Simulation summary

1. thermal ALD of Cu on Cu(111) from Cu(hfac)2, then SiH(CH3)3, doses: 10 Pa for 2 s then 100 Pa for 10 s, with 5 s purges, hfac: hexafluoroacetylacetonate: a mean-field microkinetic model on RPBE//rev-vdW-DF2 (worse than guessing on published processes) (remark: this model missed its lab check; the precursor already loosens a ligand as it lands; the model has no sink for the precursor's carbon, so any that stays limits growth; no growth of Cu; that may be false, as this functional puts deposition too far uphill) net number of Cu atoms deposited per unit area per cycle at 100 °C 0.00 atoms/nm², net number of Cu atoms deposited per unit area per cycle at 200 °C 0.00 atoms/nm², net number of Cu atoms deposited per unit area per cycle at 300 °C 0.00 atoms/nm², net number of Cu atoms deposited per unit area per cycle at 400 °C 0.00 atoms/nm²